Computed values

Q: What does rev-vdW-DF2 give for the band of the B-O stretch of O bonded to B and Hf (mixed with the B-O stretch of OH bonded to B and Hf; B-O stretch of O bonded to B and Si; one mode per cell) at the reacting site after the step B-O-H* + HfCl4 → B-O-HfCl3* + HCl (earlier: BCl3 binds at O-H and loses Cl as HCl, then H2O replaces the grafted group's Cl with OH, releasing HCl (twice)) on hydroxylated α-cristobalite SiO2(101) (single silanols, 4.9 OH/nm²) (simulation cell of 1.6 nm²) (remark: the product may have lower forms)?
A: The ⟨d⟩ of the stretching bonds is 1.354 Å.